Formula, Space group, Method, Remark, ω_max(Γ) [cm⁻¹]
Mn6N, "P-31m, no. 162", PBEsol, without LO-TO splitting, 688
Ti2RhNi, "P4/mmm, no. 123", r2SCAN, without LO-TO splitting, 308